Computed values

Mg3ZnO4 [Pm-3m], -3% biaxial strain in the (001) plane by r2SCAN meta-GGA => energy relative to the unstrained cell 20.93 meV/atom, mean in-plane stress, positive in tension -12.29 GPa
hexagonal boron nitride [P-6m2, no. 187], -4.5% biaxial strain in the (0001) plane by rev-vdW-DF2 => energy relative to the unstrained cell 137.4 meV/atom, mean in-plane stress, positive in tension -60.93 GPa
alpha-lithium aluminate, +1.6% biaxial strain in the (11-20) plane, other dimensions held by DFT (PBEsol) => energy relative to the unstrained cell 4.446 meV/atom, mean in-plane stress, positive in tension 5.448 GPa
c-boron arsenide, +2.25% biaxial strain in the (001) plane by PET-OMAD-S (machine-learned potential) => energy relative to the unstrained cell 10.88 meV/atom, mean in-plane stress, positive in tension 5.532 GPa
Ruddlesden-Popper Sr2TiO4 [I4/mmm], -3% biaxial strain in the (001) plane, other dimensions held by DFT (PBEsol) => energy relative to the unstrained cell 28.76 meV/atom, mean in-plane stress, positive in tension -12.06 GPa
silver, -2% biaxial strain in the (001) plane by EAM (force field) => energy relative to the unstrained cell 4.557 meV/atom, mean in-plane stress, positive in tension -2.275 GPa
trigonal SrMg$_{2}$Sb$_{2}$ [P-3m1, no. 164], +1% biaxial strain in the (0001) plane by PET-OMat-S+D3(BJ) (machine-learned potential) => energy relative to the unstrained cell 1.670 meV/atom, mean in-plane stress, positive in tension 0.889 GPa
magnesium oxide, +2.25% shear strain between [001] and [110] by r2SCAN+rVV10 => energy relative to the unstrained cell 2.305 meV/atom, shear stress 3.580 GPa
Pt [Fm-3m], +1.2% shear strain between [110] and [001] by GFN1-xTB (tight binding) => energy relative to the unstrained cell -0.265 meV/atom, shear stress -0.293 GPa
wurtzite boron phosphide [P6$_{3}$mc, no. 186], +3% uniaxial strain along [0001], other dimensions held by RPBE => energy relative to the unstrained cell 13.53 meV/atom, uniaxial stress, positive in tension 11.80 GPa
zinc oxide, +3.6% biaxial strain in the (0001) plane, other dimensions held by DFT (PBEsol) (remark: doubtful) => energy relative to the unstrained cell 25.99 meV/atom
BeZnS2 [R3m], +1.5% uniaxial strain along [0001] by PET-MAD-S 1.6 (machine-learned potential) => energy relative to the unstrained cell 1.892 meV/atom, uniaxial stress, positive in tension 2.386 GPa
hexagonal beryllium [P6$_{3}$/mmc, no. 194], +1.2% uniaxial strain along [0001] by MACE-MPA-0 (machine-learned potential) => energy relative to the unstrained cell 1.045 meV/atom, uniaxial stress, positive in tension 3.512 GPa
trigonal AlBP$_{2}$ [P3m1, no. 156], +3% uniaxial strain along [1-100], other dimensions held by DFT (PBEsol) => energy relative to the unstrained cell 8.399 meV/atom, uniaxial stress, positive in tension 5.560 GPa
rhombohedral zinc germanium nitride [R-3m, no. 166], -1% biaxial strain in the (0001) plane by MACE-MPA-0 (machine-learned potential) => energy relative to the unstrained cell 2.865 meV/atom, mean in-plane stress, positive in tension -4.609 GPa
dolomite (CaMgC$_{2}$O$_{6}$), -3% biaxial strain in the (0001) plane, other dimensions held by PET-OMat-S (machine-learned potential) => energy relative to the unstrained cell 16.98 meV/atom, mean in-plane stress, positive in tension -8.743 GPa
low quartz (silica), +3.6% uniaxial strain along [0001], other dimensions held by DFT (PBEsol) => energy relative to the unstrained cell 3.922 meV/atom, uniaxial stress, positive in tension 3.086 GPa
Ga2AlBN4 [P-42m], +2.25% biaxial strain in the (001) plane by rev-vdW-DF2 => energy relative to the unstrained cell 9.704 meV/atom, mean in-plane stress, positive in tension 7.217 GPa
hcp Mg [P63/mmc], +4.5% biaxial strain in the (10-10) plane by DFT (PBEsol) (remark: doubtful) => energy relative to the unstrained cell 12.17 meV/atom
B1 scandium arsenide, +2.4% biaxial strain in the (001) plane, other dimensions held by MACE-MPA-0 (machine-learned potential) => energy relative to the unstrained cell 14.63 meV/atom, mean in-plane stress, positive in tension 4.407 GPa
hexagonal diamond silicon [P6$_{3}$/mmc, no. 194], +1% biaxial strain in the (0001) plane by SCC-DFTB (tight binding) => energy relative to the unstrained cell 2.821 meV/atom, mean in-plane stress, positive in tension 2.189 GPa
tetragonal ordered Mg$_{0.5}$Cd$_{0.5}$S [P-4m2, no. 115], +3% biaxial strain in the (001) plane, other dimensions held by DFT (PBEsol) => energy relative to the unstrained cell 15.09 meV/atom, mean in-plane stress, positive in tension 3.396 GPa
trigonal MgBe$_{2}$N$_{2}$ [P-3m1, no. 164], +1% uniaxial strain along [0001], other dimensions held by DFT (PBEsol) => energy relative to the unstrained cell 0.799 meV/atom, uniaxial stress, positive in tension 4.025 GPa
tetragonal ordered Ge$_{0.25}$Si$_{0.75}$ [P-4m2, no. 115], +2.4% biaxial strain in the (110) plane by r2SCAN meta-GGA => energy relative to the unstrained cell 12.29 meV/atom, mean in-plane stress, positive in tension 3.911 GPa